Computed values

BaSr3Si4N8 (space group Cm) (+3% biaxial strain in the (001) plane) was studied in HSE06@PBE, where its calculated Eg^dir equals 3.867 eV.
Within DFT-HSE06, Sn2ZnSeTe2 (space group P3m1, #156) is found to have a calculated Eg^dir of 1.099 eV.